DFT results

- Ag3Cd (Pm-3m): r2SCAN volume 18.0 Å³ per atom